Relaxed structures from a DFT study of In on Al's site near the interface of amorphous Al2O3 on amorphous In3GaZn2O8

They can include metastable forms and reference structures, such as a clean host or a free molecule. Learned potentials proposed many of the starting structures, and made any amorphous part.

A periodic cell (Al51Ga10In31O158Zn20, charge -1, net moment 1 μB), relaxed in HSE06:
270
Lattice="11 0 0 0 11 0 0 0 26.1985" pbc="T T T"
O 7.539 9.472 0.231
O 0.329 10.059 0.191
In 8.224 3.533 0.408
O 5.517 7.183 0.595
In 2.573 3.743 0.661
Zn 6.957 0.24 0.809
Zn 3.607 0.332 0.773
O 9.237 5.177 1.009
Ga 5.729 5.301 1.041
O 5.985 3.192 1.132
In 3.448 7.461 1.095
O 1.296 7.707 1.129
In 9.381 9.088 1.075
O 3.859 5.22 1.404
In 0.101 5.994 1.43
Zn 0.048 2.398 1.62
O 9.174 2.26 1.7
O 3.264 9.663 1.735
O 3.292 2.029 1.908
Zn 1.326 9.715 1.949
O 1.039 3.963 2.267
O 5.857 0.135 2.407
O 9.456 7.486 2.391
O 8.852 10.51 2.549
O 0.856 0.776 2.565
O 6.524 5.661 2.735
Zn 8.463 5.728 2.721
In 5.349 2.127 2.775
O 3.9 7.252 3.142
Zn 4.122 5.174 3.416
Ga 10.311 0.069 3.513
Ga 2.341 1.521 3.467
Zn 8.871 2.708 3.537
O 0.561 6.482 3.601
O 0.238 9.425 3.623
In 4.246 9.424 3.581
O 7.157 1.961 3.94
O 9.437 4.494 4.014
Ga 10.195 7.719 4.103
In 7.243 10.693 4.138
O 4.725 3.507 4.18
O 6.133 8.918 4.163
O 3.528 0.336 4.271
In 0.641 4.414 4.32
Zn 2.305 7.084 4.299
O 10.042 1.483 4.602
In 6.417 6.893 4.582
O 2.651 5.252 4.821
O 1.773 2.563 4.875
O 8.531 7.127 4.98
O 2.934 8.683 5.22
Zn 1.171 9.463 5.379
O 8.837 10.163 5.541
In 6.315 2.873 5.618
O 6.846 4.987 5.675
O 10.829 8.08 5.882
Zn 4.319 0.494 6.036
O 6.345 0.482 5.977
In 8.948 4.979 6.054
In 3.138 3.874 6.2
O 0.093 4.829 6.301
O 5.149 6.935 6.265
In 9.14 1.035 6.463
Zn 1.187 1.553 6.503
O 4.522 2.374 6.605
O 8.13 2.941 6.742
In 8.861 8.404 6.807
O 1.222 10.625 6.861
Zn 0.354 6.561 7.075
In 3.869 8.256 7.121
Zn 5.85 5.47 7.311
O 10.63 1.889 7.522
O 9.334 6.426 7.628
O 4.303 10.292 7.606
O 2.124 2.823 7.724
O 1.756 7.754 7.877
O 7.15 8.746 7.928
In 6.415 10.758 8
O 4.168 4.687 8.078
Ga 0.93 9.469 8.228
O 8.337 0.546 8.368
In 3.999 2.516 8.693
In 7.769 2.764 8.844
O 10.172 9.184 8.809
O 5.94 1.696 8.938
O 6.826 4.802 8.907
In 0.382 3.014 9.037
Zn 8.632 5.588 9.245
O 4.326 8.029 9.216
O 9.475 3.837 9.64
Zn 2.265 7.495 9.818
In 6.515 8.123 9.81
O 1.794 9.665 9.855
In 3.93 10.107 9.871
O 3.219 1.068 9.969
In 4.813 5.184 10.041
In 9.263 0.052 10.142
O 6.047 10.14 10.2
Ga 10.144 8.069 10.345
O 10.806 1.381 10.414
O 1.756 3.748 10.398
O 8.488 7.226 10.36
Zn 1.465 0.459 10.671
O 4.596 3.24 10.722
O 0.511 6.919 10.652
O 7.975 1.666 10.858
Zn 5.972 1.659 10.951
O 3.184 6.287 11.052
O 5.979 6.512 11.111
Ga 2.95 2.791 11.547
O 9.846 9.512 11.545
In 9.373 2.899 11.74
In 1.384 5.323 11.853
O 3.712 9.482 12.012
Zn 7.86 6.452 12.089
O 2.095 1.326 12.316
O 8.011 4.533 12.312
In 4.448 7.439 12.298
O 10.817 4.05 12.521
O 5.3 1.114 12.664
Zn 5.559 10.246 12.733
O 2.85 4.113 12.831
O 6.211 8.455 12.778
Ga 9.92 8.941 13.317
O 10.076 1.44 13.355
O 8.698 7.553 13.52
Ga 0.886 1.455 13.648
In 2.477 9.446 13.674
O 0.627 8.388 13.779
O 3.401 7.528 14.038
O 0.928 5.674 14.082
Ga 5.82 1.85 14.234
Al 0.002 4.226 14.242
In 7.516 4.175 14.229
O 5.477 3.677 14.307
O 7.641 2.129 14.419
Zn 3.709 4.385 14.434
In 7.112 8.45 14.636
O 1.377 10.957 14.595
O 6.331 10.404 14.719
O 0.994 2.89 14.794
O 9.424 9.906 14.846
Al 0.763 7.105 14.994
In 9.184 1.026 15.23
O 9.55 4.49 15.262
O 7.283 5.841 15.473
O 3.071 9.38 15.76
O 4.038 5.767 15.932
O 10.226 7.276 15.915
Al 3.633 7.635 15.88
O 5.232 1.494 16.008
O 5.589 7.697 16.014
Al 8.971 6.034 16.075
Al 6.18 0.021 16.338
O 3.019 3.533 16.332
O 1.922 6.901 16.275
Al 9.766 8.974 16.342
Al 1.839 10.528 16.293
Al 5.733 5.886 16.472
Al 1.242 2.646 16.566
O 10.405 2.066 16.709
Al 2.386 5.21 16.738
O 8.086 8.437 16.666
O 7.863 0.363 16.834
O 2.08 1.144 16.905
Al 4.563 2.86 16.962
O 0.288 9.746 16.959
O 0.669 4.337 17.069
O 5.745 4.191 17.238
Al 9.786 3.629 17.331
Al 6.534 8.278 17.539
O 5.51 9.842 17.458
O 8.889 5.212 17.644
O 8.045 2.914 17.791
O 3.84 7.756 17.906
O 6.586 6.422 18.032
Al 7.26 4.471 18.148
O 2.586 10.273 18.248
Al 7.92 1.263 18.345
Al 4.074 9.409 18.364
O 4.204 2.073 18.483
O 2.543 5.322 18.489
Al 2.553 1.156 18.727
Al 0.826 9.649 18.694
O 1.429 2.595 18.799
Al 2.68 6.985 18.977
Al 1.081 4.397 19.083
O 6.47 0.66 19.174
O 10.204 3.525 19.159
O 1.307 8.033 19.19
O 6.816 8.566 19.288
O 10.133 9.127 19.285
O 9.318 0.928 19.378
Al 10.877 1.885 19.525
O 0.032 5.795 19.456
O 0.768 0.237 19.568
Al 7.191 6.837 19.737
O 7.472 4.762 19.9
Al 9.42 5.07 19.921
Al 10.639 7.473 19.924
Al 5.069 1.587 19.983
O 8.905 6.837 20.051
O 4.51 9.398 20.154
Al 6.356 10.039 20.294
Al 9.461 10.397 20.267
O 3.336 0.921 20.413
O 3.408 6.817 20.573
O 1.808 4.346 20.913
O 5.907 6.427 20.908
O 5.892 2.871 20.99
O 7.95 10.258 21.07
O 0.424 1.937 21.269
Al 6.113 4.668 21.34
Al 4.801 7.808 21.314
O 5.548 0.407 21.384
Al 0.93 0.225 21.469
O 2.052 9.858 21.55
Al 3.769 10.52 21.483
O 9.817 4.663 21.611
O 0.12 7.466 21.634
Al 2.914 5.527 21.656
O 10.387 10.441 21.743
O 6.138 8.834 21.974
Al 1.339 3.13 22.095
O 4.328 4.6 22.22
Al 6.494 1.708 22.318
Al 1.67 8.187 22.394
Al 0.075 5.783 22.509
O 3.588 8.306 22.592
O 8.15 2.327 22.696
Al 7.522 9.62 22.653
O 7.154 4.88 22.843
O 1.847 6.331 22.806
O 2.726 2.445 23.016
Al 8.807 4.151 22.979
O 0.594 4.073 23.337
O 3.952 10.948 23.287
O 0.993 0.447 23.429
Al 10.41 10.016 23.432
Al 4.115 3.417 23.52
O 8.937 8.925 23.46
O 6.987 0.112 23.553
O 5.557 2.406 23.69
O 9.751 5.908 23.732
Al 2.623 0.885 23.881
O 0.708 8.833 23.856
O 4.96 6.459 24.069
Al 6.503 5.783 24.239
Al 4.095 7.923 24.218
Al 8.55 1.565 24.266
Al 5.38 10.82 24.338
Al 9.191 7.401 24.399
O 9.806 0.342 24.557
O 9.322 3.379 24.602
O 7.499 7.14 24.828
O 5.334 9.118 24.811
Al 0.057 3.829 24.975
O 3.982 3.39 25.299
O 2.766 8.048 25.343
Al 0.512 0.593 25.354
O 2.329 0.611 25.551
O 7.441 1.804 25.639
Al 5.658 2.579 25.59
O 6.563 4.642 25.585
Al 0.967 8.408 25.618
O 5.166 0.769 25.82
O 10.21 7.787 25.769
Al 6.495 8.23 25.816
O 0.424 2.308 25.851
O 1.005 4.922 25.975

A periodic cell (Al103Ga20In61O316Zn40), relaxed in HSE06:
540
Lattice="11 11 0 -11 11 0 0 0 26.1985" pbc="T T T"
O -3.46 9.464 0.242
O 7.537 9.467 0.245
O 0.329 10.06 0.202
O 0.328 21.054 0.205
In -2.751 3.519 0.397
In -2.758 14.524 0.39
O -5.465 7.179 0.618
O 5.529 7.182 0.608
In 2.584 3.743 0.658
In 2.577 14.748 0.657
Zn -4.064 11.227 0.796
Zn 6.927 11.226 0.805
Zn -7.394 11.329 0.771
Zn 3.598 11.335 0.766
O -1.751 5.163 1.027
Ga -5.259 5.295 1.048
O -1.762 16.168 1.025
Ga -5.26 16.3 1.042
In 3.462 7.46 1.093
O 1.31 7.709 1.135
In -1.616 9.086 1.076
O -5.005 14.19 1.133
O 5.988 14.194 1.143
In 3.464 18.459 1.093
O 1.311 18.704 1.137
In -1.618 20.088 1.076
O 3.87 5.217 1.413
In 0.106 6.004 1.419
O 3.869 16.217 1.413
In 0.097 17.004 1.415
Zn 0.062 2.407 1.617
Zn 0.055 13.403 1.609
O -1.81 2.253 1.709
O -7.729 9.664 1.746
O 3.27 9.668 1.742
O -1.818 13.255 1.701
Zn -9.666 9.707 1.948
Zn 1.333 9.71 1.947
O -7.695 13.026 1.916
O 3.301 13.03 1.915
O 1.057 3.964 2.275
O 1.048 14.962 2.271
O -1.531 7.482 2.397
O -5.136 11.125 2.422
O 5.859 11.126 2.432
O -1.543 18.487 2.398
O -2.138 10.495 2.57
O 8.859 10.496 2.575
O -10.13 11.784 2.572
O 0.865 11.782 2.568
Zn -2.525 5.719 2.726
Zn -2.536 16.724 2.725
O -4.465 5.661 2.751
In -5.635 13.123 2.769
In 5.355 13.126 2.777
O -4.476 16.664 2.752
O -7.091 7.254 3.148
O 3.92 7.258 3.145
Zn 4.136 5.162 3.416
Zn 4.12 16.171 3.416
Zn -2.119 2.703 3.541
Ga -0.673 11.074 3.505
Ga 10.33 11.079 3.5
Ga -8.645 12.527 3.475
Ga 2.348 12.524 3.468
Zn -2.121 13.703 3.533
O 0.58 6.49 3.607
In -6.744 9.427 3.582
O 0.254 9.429 3.631
In 4.265 9.434 3.572
O 0.563 17.486 3.604
O 0.249 20.43 3.629
O -3.832 12.952 3.948
O 7.162 12.961 3.944
O -1.55 4.486 4.024
O -1.561 15.487 4.021
Ga -0.79 7.723 4.105
In -3.745 10.69 4.143
Ga -0.802 18.723 4.105
O -4.866 8.921 4.189
O 6.137 8.927 4.196
In 7.261 10.694 4.152
O -6.261 14.494 4.178
O 4.729 14.507 4.188
In 0.658 4.423 4.313
Zn 2.327 7.084 4.293
O -7.474 11.331 4.286
O 3.527 11.336 4.281
In 0.644 15.419 4.312
Zn 2.306 18.088 4.286
O -0.964 1.467 4.614
In -4.568 6.893 4.575
In 6.424 6.899 4.585
O -0.954 12.474 4.608
O 2.678 5.253 4.833
O 2.656 16.256 4.826
O 1.777 2.567 4.883
O 1.776 13.564 4.877
O -2.458 7.129 4.986
O -2.465 18.129 4.99
O -8.068 8.683 5.223
O 2.948 8.684 5.223
Zn 1.188 9.467 5.382
Zn 1.176 20.475 5.382
O -2.173 10.16 5.565
O 8.822 10.162 5.59
In -4.684 13.873 5.615
In 6.32 13.876 5.617
O -4.134 4.988 5.676
O -4.149 15.986 5.679
O -0.167 8.09 5.888
O -0.168 19.084 5.883
Zn -6.669 11.498 6.04
O -4.648 11.483 5.986
Zn 4.331 11.497 6.035
O 6.355 11.493 5.986
In -2.032 4.97 6.057
In -2.047 15.977 6.052
In 3.124 3.87 6.222
O -5.843 6.921 6.248
In 3.138 14.865 6.191
O 0.114 4.855 6.286
O 5.163 6.933 6.271
O 0.1 15.831 6.293
Zn 1.167 1.581 6.521
In -1.855 12.036 6.466
In 9.155 12.035 6.486
Zn 1.179 12.562 6.505
O -6.474 13.381 6.61
O 4.527 13.377 6.607
O -2.873 13.938 6.746
O -2.882 2.939 6.751
In -2.128 8.397 6.809
In -2.124 19.399 6.828
O -9.836 10.647 6.863
O 1.212 10.633 6.864
Zn 0.371 6.572 7.068
In -7.12 8.235 7.107
In 3.889 8.261 7.114
Zn 0.364 17.56 7.058
Zn -5.141 5.463 7.302
Zn -5.147 16.459 7.312
O -0.399 2.025 7.486
O -0.376 12.918 7.519
O -1.654 6.416 7.635
O -6.682 10.266 7.588
O 4.319 10.29 7.596
O -1.661 17.411 7.628
O 2.129 2.811 7.746
O 2.128 13.825 7.727
O 1.775 7.764 7.866
O -3.828 8.724 7.944
O 7.159 8.742 7.94
O 1.773 18.747 7.855
In -4.568 10.741 7.995
In 6.436 10.759 7.997
O 4.172 4.695 8.084
O 4.169 15.696 8.065
Ga 0.936 9.471 8.228
Ga 0.931 20.459 8.214
O -2.649 11.531 8.369
O 8.359 11.551 8.4
In -6.995 13.511 8.701
In 4.004 13.523 8.69
O -0.821 9.168 8.804
In -3.224 13.76 8.845
In 7.775 13.769 8.848
O -0.82 20.145 8.777
O -4.179 4.816 8.908
O -5.045 12.693 8.932
O 5.953 12.708 8.933
O -4.173 15.8 8.91
In 0.364 2.992 9.102
In 0.389 14.012 9.052
Zn -2.365 5.585 9.245
O -6.634 7.993 9.192
O 4.347 8.037 9.209
Zn -2.366 16.58 9.247
O -1.525 14.829 9.641
O -1.569 3.83 9.707
Zn 2.267 7.507 9.808
In -4.459 8.106 9.829
In 6.528 8.141 9.828
O -9.177 9.622 9.828
O 1.81 9.662 9.849
In -7.04 10.066 9.845
Zn 2.246 18.501 9.81
In 3.95 10.101 9.862
O -7.724 12.019 9.948
In 4.809 5.19 10.048
O 3.255 12.053 9.953
In 4.788 16.204 10.027
In -1.716 11.059 10.137
O -4.93 10.123 10.172
O 6.065 10.163 10.167
In 9.264 11.089 10.192
O -0.115 1.293 10.33
Ga -0.869 8.058 10.343
O -2.517 18.226 10.35
Ga -0.863 19.071 10.329
O 1.787 3.767 10.378
O -2.514 7.192 10.4
O -0.159 12.362 10.393
O 1.769 14.77 10.396
O 0.508 6.919 10.619
O 0.495 17.915 10.635
Zn -9.463 11.428 10.652
Zn 1.508 11.467 10.669
O -6.409 14.243 10.716
O 4.588 14.256 10.705
O -3.015 12.658 10.848
Zn -5.03 12.646 10.937
Zn 5.947 12.639 10.932
O 7.964 12.679 10.887
O 3.191 6.313 11.04
O 3.175 17.307 11.039
O -5.025 6.499 11.113
O 5.982 6.525 11.105
O -1.173 9.515 11.521
O -1.173 20.519 11.521
Ga -8.048 13.823 11.566
Ga 2.957 13.834 11.564
In 1.382 5.339 11.83
In -1.644 13.897 11.76
In -1.805 2.981 11.88
In 1.384 16.343 11.86
O -7.295 9.482 11.993
O 3.724 9.529 12.018
Zn -3.123 17.451 12.085
Zn -3.177 6.427 12.155
In -6.549 7.442 12.295
In 4.457 7.471 12.288
O -8.908 12.349 12.294
O 2.114 12.358 12.307
O -2.987 15.539 12.304
O -0.179 4.008 12.425
O -0.16 15.022 12.496
O -3.071 4.556 12.614
O -5.709 12.127 12.645
O -4.791 8.478 12.746
Zn -5.47 10.261 12.732
O 5.366 12.198 12.7
O 2.856 4.155 12.825
O 6.204 8.507 12.755
Zn 5.527 10.307 12.828
O 2.893 15.154 12.844
O -0.974 1.424 13.312
Ga -1.091 8.963 13.303
O -0.923 12.428 13.329
Ga -1.089 19.974 13.31
O -2.32 7.587 13.512
O -2.307 18.581 13.491
Ga 0.845 1.458 13.6
Ga 0.887 12.466 13.632
O 0.614 8.395 13.745
In 2.463 9.444 13.665
In -8.528 9.453 13.664
O 0.618 19.409 13.754
O 0.862 5.688 13.997
O 3.396 7.529 14.015
O 0.89 16.704 14.026
O 3.398 18.528 14.022
Al -0.056 4.23 14.15
Ga -5.177 12.854 14.221
Ga 5.901 13.039 14.213
In -3.49 15.186 14.228
Al -0.001 15.235 14.218
Al -3.488 4.218 14.293
O -5.523 14.683 14.28
O 5.67 14.879 14.254
Zn 3.719 4.41 14.432
O -3.354 13.136 14.379
Zn 3.835 15.463 14.395
O 7.706 13.418 14.461
In -3.891 8.502 14.616
In 7.109 8.453 14.622
O -9.623 10.98 14.566
O 1.369 10.962 14.575
O 0.943 2.905 14.736
O -4.694 10.437 14.699
O 6.365 10.423 14.702
O -1.581 9.918 14.833
O 9.422 9.948 14.829
O 0.99 13.9 14.774
Al 0.734 7.096 14.95
O -1.565 4.497 15.033
Al 0.751 18.119 14.97
In -1.82 12.035 15.219
In 9.141 12.091 15.213
O -1.458 15.509 15.215
O -3.731 5.696 15.37
O -3.718 16.87 15.448
O -7.944 9.383 15.736
O 3.056 9.378 15.739
O 4.037 5.778 15.93
O -0.806 7.254 15.866
Al -7.367 7.634 15.869
Al 3.619 7.635 15.866
O 5.259 12.567 15.936
O 4.045 16.769 15.919
O -0.787 18.297 15.888
Al -2.037 5.966 15.956
O -5.388 7.673 15.968
O 5.582 7.716 15.999
O -5.776 12.511 15.992
Al -2.024 17.035 16.053
O 1.901 6.882 16.221
O 1.919 17.886 16.238
O 3.001 3.542 16.296
Al -1.243 8.955 16.319
Al -9.169 10.547 16.275
Al 1.824 10.526 16.279
Al -4.833 11.035 16.332
Al 6.155 11.058 16.304
O 3.027 14.531 16.309
Al -1.239 20.001 16.32
Al -5.24 5.852 16.41
Al 1.211 2.66 16.5
Al 5.735 5.906 16.465
Al 1.245 13.648 16.543
O -2.932 8.465 16.632
O 8.079 8.479 16.648
O -0.619 2.085 16.679
Al 2.364 5.21 16.729
O -0.6 13.072 16.686
Al 2.389 16.2 16.716
O -3.149 11.38 16.812
O 7.834 11.414 16.801
O 0.28 9.726 16.941
O 2.07 12.141 16.89
O -8.953 12.169 16.891
Al -6.447 13.878 16.944
O 0.285 20.759 16.942
Al 4.553 13.864 16.968
O 0.644 4.327 17.054
O 0.668 15.333 17.052
O -5.252 15.203 17.216
O 5.739 15.182 17.235
Al -1.212 14.623 17.338
Al -1.226 3.592 17.408
O -5.499 9.832 17.426
O 5.493 9.87 17.43
O -2.113 5.173 17.539
Al -4.472 8.266 17.511
Al 6.533 8.306 17.522
O -2.111 16.207 17.615
O -2.956 13.915 17.788
O 8.042 13.902 17.843
O -7.163 7.762 17.876
O 3.825 7.763 17.89
O -4.387 6.409 17.982
O -4.408 17.439 18.014
Al -3.736 4.474 18.125
Al -3.739 15.474 18.135
O -8.414 10.29 18.219
O 2.578 10.267 18.234
Al -6.93 9.415 18.349
Al -3.082 12.262 18.334
Al 4.073 9.415 18.357
Al 7.913 12.248 18.355
O 2.529 5.325 18.477
O 4.208 13.038 18.464
O -6.802 13.09 18.465
O 2.544 16.32 18.467
Al 0.82 9.639 18.681
Al 2.543 12.144 18.72
Al -8.453 12.173 18.713
Al 0.826 20.653 18.678
O 1.42 2.596 18.832
O 1.429 13.591 18.791
Al 2.685 6.984 18.978
Al 2.685 17.983 18.957
Al 1.086 4.392 19.101
Al 1.088 15.395 19.076
O -0.806 3.516 19.198
O 1.305 8.023 19.182
O 6.469 11.641 19.183
O -4.538 11.653 19.154
O -0.796 14.524 19.157
O 1.315 19.036 19.17
O -4.197 8.553 19.263
O 6.811 8.579 19.273
O -0.865 9.12 19.28
O -0.862 20.123 19.273
O -1.682 11.925 19.366
O 9.325 11.911 19.371
O 0.035 16.791 19.448
O 0.021 5.78 19.461
Al -0.122 12.883 19.523
Al -0.118 1.874 19.556
O -10.227 11.228 19.577
O 0.767 11.23 19.56
Al -3.806 6.827 19.71
Al -3.806 17.847 19.721
O -3.516 4.775 19.881
Al -0.359 7.466 19.922
O -3.526 15.768 19.886
Al -1.578 16.072 19.923
Al -0.352 18.472 19.912
Al -1.581 5.066 19.966
O -2.095 6.834 20.046
Al -5.931 12.592 19.965
Al 5.067 12.578 19.98
O -2.092 17.84 20.038
O -6.492 9.399 20.139
O 4.511 9.398 20.15
Al -4.643 10.031 20.277
Al 6.36 10.038 20.301
Al -1.536 10.393 20.257
Al 9.467 10.383 20.267
O -7.654 11.923 20.394
O 3.336 11.915 20.409
O 3.413 6.811 20.571
O 3.409 17.814 20.554
O 1.813 4.347 20.923
O -5.092 6.425 20.887
O 5.914 6.433 20.899
O 1.818 15.34 20.901
O -5.108 13.876 20.978
O 5.892 13.876 20.978
O -3.05 10.245 21.053
O 7.957 10.252 21.074
O 0.426 1.924 21.294
Al -6.199 7.807 21.295
Al 4.805 7.81 21.309
O 0.429 12.933 21.264
Al -4.881 15.673 21.332
Al 6.112 15.673 21.335
O -5.445 11.409 21.374
O 5.55 11.411 21.395
Al -7.219 10.531 21.471
Al 3.768 10.516 21.484
Al -10.065 11.21 21.473
Al 0.929 11.22 21.463
O -1.181 4.656 21.641
O 0.126 7.456 21.634
O -8.929 9.858 21.56
O 2.052 9.856 21.552
O -1.184 15.664 21.611
Al 2.918 16.527 21.644
O 0.13 18.464 21.624
Al 2.92 5.529 21.665
O -0.616 10.439 21.738
O 10.394 10.424 21.744
O -4.865 8.833 21.962
O 6.141 8.839 21.973
Al 1.349 3.124 22.101
Al 1.347 14.127 22.087
O 4.334 4.6 22.228
O 4.334 15.606 22.221
Al -4.509 12.715 22.302
Al 6.487 12.723 22.309
Al 1.672 8.184 22.394
Al 1.678 19.177 22.392
Al 0.086 5.78 22.529
Al 0.078 16.781 22.506
O -7.405 8.276 22.59
O 3.594 8.306 22.589
Al -3.473 9.61 22.639
Al 7.532 9.613 22.657
O -2.851 13.321 22.69
O 8.145 13.32 22.703
O -3.844 4.876 22.842
O 1.857 6.336 22.817
O -3.843 15.877 22.84
O 1.851 17.322 22.8
Al -2.198 4.129 22.993
O -8.267 13.428 23.019
O 2.732 13.445 23.017
Al -2.192 15.137 22.974
O 0.615 4.071 23.346
O -7.038 10.939 23.283
O 3.955 10.946 23.291
O 0.598 15.066 23.329
Al -0.59 10.012 23.426
O -10.009 11.426 23.442
O 0.99 11.445 23.428
Al -0.58 21.008 23.435
O -2.062 8.918 23.457
Al -6.881 14.408 23.52
Al 4.117 14.423 23.523
O -2.056 19.919 23.468
O -3.997 11.105 23.553
O 7.007 11.11 23.57
O -5.438 13.398 23.69
O 5.558 13.406 23.694
O -1.233 16.905 23.74
O -1.227 5.906 23.758
O 0.709 8.831 23.86
Al -8.374 11.864 23.881
Al 2.622 11.883 23.877
O 0.713 19.816 23.862
O -6.034 6.443 24.109
O 4.97 6.464 24.085
Al -4.486 5.773 24.246
Al -6.898 7.911 24.217
Al 4.1 7.926 24.215
Al -4.489 16.78 24.238
Al -5.61 10.811 24.332
Al 5.385 10.822 24.337
Al -2.47 12.531 24.253
Al 8.517 12.513 24.26
Al -1.799 7.399 24.405
Al -1.797 18.394 24.406
O -1.673 3.371 24.61
O -1.196 11.331 24.558
O 9.805 11.328 24.566
O -1.678 14.374 24.6
O -3.49 7.131 24.837
O -5.657 9.109 24.811
O 5.342 9.12 24.814
O -3.489 18.135 24.834
Al 0.061 3.827 24.975
Al 0.058 14.827 24.963
O 2.776 8.055 25.349
Al 0.509 11.592 25.348
O -7.01 14.383 25.303
O 3.988 14.391 25.306
Al 0.511 0.59 25.356
O 2.778 19.047 25.35
O 2.326 11.609 25.549
O -4.421 4.631 25.595
Al 0.975 8.412 25.619
O -8.669 11.598 25.554
O -3.558 12.795 25.64
Al -5.335 13.574 25.589
Al 5.664 13.585 25.596
O -4.426 15.642 25.591
Al 0.977 19.403 25.621
O 7.439 12.796 25.652
O -0.783 7.784 25.783
Al -4.499 8.219 25.817
Al 6.501 8.223 25.814
O -5.828 11.757 25.823
O 5.168 11.766 25.828
O 0.428 13.309 25.849
O -0.782 18.774 25.786
O 0.437 2.306 25.857
O 1.011 4.918 25.984
O 1.004 15.919 25.977
